First-principles data

crystal; symmetry; system; functional; result
Al2PAs; P3m1; +3% uniaxial strain along [0001]; LDA; low-frequency dielectric constant 11
FeNiSbI; P3m1, No. 156; cell parameters taken from FeNiSbBr; PBE; net magnetic moment μ 0.3 Bohr magnetons per atom
Co2FeIn; Fm-3m, No. 225; cell parameters taken from Co2FeAl; PBE; net magnetic moment μ 1.3 Bohr magnetons per atom
MgPt; P213, No. 198; -; PBE; cell volume per atom 17 Å^3/atom